{"formula": "GeCl4 adsorbed on the clean Si-Co-Si-terminated CoSi2(111) surface", "case": "coverage 0.91 × 10¹⁴ cm⁻², molecular state", "xc": "r2SCAN+rVV10", "remark": "at best metastable, as a reacted form is lower in r2SCAN+rVV10", "shortest nonbonded distance from adsorbate Cl to surface Si [Å]": 3.86, "largest change in Ge-Cl bond length on adsorption [Å]": 0.004}